With HSE06, we obtain for a neutral vacancy on the lithium sublattice (VLi) in double perovskite LiLa₂MoO₆ (40-atom cell, μi = μi(pure element)) a ΔEf of 2.7 eV.

Calculations on a neutral Cu interstitial in LaZnF5 in C2/c (28-atom cell, from the pure elements) with vdW-DF-cx (remark: doubtful: it includes the strain energy of another functional's geometry) yield a ΔEf of 3.2 eV.

With r2SCAN+rVV10, we obtain for the neutral bismuth self-interstitial (Biᵢ) in Y₄Sb₃Bi in Pm-3m (32-atom cell, μi = μi(pure element)) a ΔEf of 4.7 eV.

Calculations on a neutral cadmium-on-tin antisite defect (CdSn) in Cd₂SnGeAs₄ in I-42m (32-atom cell, μi = μi(pure element)) with PET-OMat-S (machine-learned potential) yield a ΔEf of 0.6 eV.

With PET-OMat-S+D3(BJ) (machine-learned potential), we obtain for a neutral vacancy on the tin sublattice (VSn) in K₂CdSn in Cmcm (32-atom cell, μi = μi(pure element)) a ΔEf of 1.4 eV.

Calculations on a neutral copper-on-magnesium antisite defect (CuMg) in MgLa₂Cu₂ in P4/mbm (30-atom cell, μi = μi(pure element)) with PET-OMAD-S (machine-learned potential) (remark: doubtful: it relaxed to a cell whose proportions differ from the given one's by over 8%) yield a ΔEf of 0.5 eV.

Calculations on a neutral vacancy on the sulfur sublattice (VS) (site 2 of 8) in Hf₅S₈Se₂ in P3m1 (45-atom cell, μi = μi(pure element)) with r2SCAN+D3(BJ)-ATM yield a ΔEf of 4.5 eV.

Calculations on the neutral oxygen self-interstitial (Oᵢ) in Tl₂CO₃ in C2/m (36-atom cell, μi = μi(pure element)) with PBEsol yield a ΔEf of 0.2 eV.

Calculations on a neutral selenium-on-sulfur antisite defect (SeS) (next to 4 Cd) in MgCd₃S₂Se₂ in Amm2 (32-atom cell, μi = μi(pure element)) with PET-OMAD-S (machine-learned potential) yield a ΔEf of 0.2 eV.

With AM05, we obtain for a neutral vacancy on the gallium sublattice (VGa) (6-fold site) in Ca₃Cu₂Ga₉ in C2/m (28-atom cell, μi = μi(pure element)) (remark: doubtful: it includes the strain energy of another functional's geometry) a ΔEf of 1.3 eV.

Calculations on a neutral vacancy on the scandium sublattice (VSc) (5-fold site) in Sc₅Se₄ in I4/m (27-atom supercell, Sc-rich conditions) with PBEsol yield a ΔEf of 1.2 eV.

With SevenNet-0 (machine-learned potential), we obtain for a neutral aluminum-on-arsenic antisite defect (AlAs) in Nb₄AlC₂As in P-6m2 (32-atom cell, μi = μi(pure element)) a ΔEf of 0.7 eV.

With r2SCAN+rVV10, we obtain for the neutral hafnium self-interstitial (Hfᵢ) in Hf₂Zr₂SSe₇ in P3m1 (48-atom cell, μi = μi(pure element)) a ΔEf of -0.8 eV.

Calculations on a neutral Nb-on-Ru antisite in NbRuIr2 in P4/mmm (32-atom cell, from the pure elements) with SOGGA (remark: doubtful: it includes the strain energy of another functional's geometry) yield a ΔEf of 0.0 eV.

With r2SCAN+SOC, we obtain for a neutral silicon-on-germanium antisite defect (SiGe) (site 6 of 7) in Sn₈Ge₇Si in P3m1 (48-atom cell, μi = μi(pure element)) (remark: doubtful: it includes the strain energy of another functional's geometry) a ΔEf of 0.2 eV.

Calculations on a neutral vacancy on the carbon sublattice (VC) in Ta₄CN in C2/m (36-atom cell, μi = μi(pure element)) with PBEsol yield a ΔEf of 2.6 eV.

Calculations on a neutral O vacancy (site 3 of 9) in Al2O3 in Pm (30-atom cell, Al-rich) with PET-OMat-S (machine-learned potential) yield a ΔEf of 1.5 eV.

With PET-MAD-S 1.6 (machine-learned potential), we obtain for a neutral tin-on-gallium antisite defect (SnGa) (site 3 of 4) in Ca₂AgGa₆Sn in P-4m2 (30-atom cell, μi = μi(pure element)) a ΔEf of 0.8 eV.

Calculations on a neutral I vacancy (next to 6 Sr) in SrCaNI in P-6m2 (32-atom cell, from the pure elements) with LDA (remark: doubtful: it includes the strain energy of another functional's geometry) yield a ΔEf of 3.9 eV.

With MACE-MPA-0 (machine-learned potential), we obtain for a neutral interstitial lithium atom (Liᵢ) in InHS in P-1 (24-atom cell, μi = μi(pure element)) (remark: doubtful: it includes the strain energy of another functional's geometry) a ΔEf of -1.3 eV.

Calculations on a neutral vacancy on the silicon sublattice (VSi) (site 10 of 11) in GeSi₁₅ in Pmm2 (32-atom supercell, Ge-rich conditions) with HSE06 (remark: doubtful: it includes the strain energy of another functional's geometry) yield a ΔEf of 4.2 eV.

With PBEsol, we obtain for a neutral Sn-on-Rh antisite in CaRh3Sn2 in P6mm (36-atom cell, from the pure elements) (remark: doubtful) a ΔEf of 0.9 eV.

Calculations on a neutral vacancy on the nickel sublattice (VNi) (next to 4 Cr and 8 Ni) in CrMnNi₆ in P4/mmm (32-atom cell, μi = μi(pure element)) with r2SCAN yield a ΔEf of 2.1 eV.

With MACE-MPA-0 (machine-learned potential), we obtain for a neutral O vacancy (next to 3 Mg and 1 Pd) in Mg2PdO4 in Imma (56-atom cell, from the pure elements) a ΔEf of 2.6 eV.

Calculations on a neutral La vacancy in La2ZnVO6 in R-3 (30-atom cell, from the pure elements) with PBEsol yield a ΔEf of 5.8 eV.

Calculations on a neutral vacancy on the antimony sublattice (VSb) in GaB₄P₄Sb in I-4 (40-atom cell, μi = μi(pure element)) with r2SCAN yield a ΔEf of 4.0 eV.

Calculations on a neutral Al-on-Co antisite (site 3 of 3) in Co5PtAl6 in Cmmm (36-atom cell, from the pure elements) with r2SCAN (remark: doubtful) yield a ΔEf of 0.9 eV.

Calculations on a neutral sodium-on-lanthanum antisite defect (NaLa) in NaSr₂LaS₄ in P2/m (32-atom cell, μi = μi(pure element)) with r2SCAN+rVV10 yield a ΔEf of 6.6 eV.

With HSE06, we obtain for a neutral interstitial hydrogen atom (Hᵢ) in Cs₂ZrO₃ in Cmcm (36-atom cell, μi = μi(pure element)) (remark: doubtful: it includes the strain energy of another functional's geometry) a ΔEf of 2.5 eV.

With PET-OMAD-S (machine-learned potential), we obtain for a neutral indium-on-bismuth antisite defect (InBi) (next to 8 Bi and 4 Ca) in Ca₂InBi₅ in I4/mmm (32-atom cell, μi = μi(pure element)) a ΔEf of 0.0 eV.

With r2SCAN, we obtain for a neutral phosphorus-on-antimony antisite defect (PSb) (site 1 of 4) in In₂Al₃PSb₄ in Imm2 (50-atom cell, μi = μi(pure element)) a ΔEf of -0.3 eV.

Calculations on a neutral Cr vacancy in CrIr2Zn in P4/mmm (32-atom cell, from the pure elements) with r2SCAN yield a ΔEf of 2.7 eV.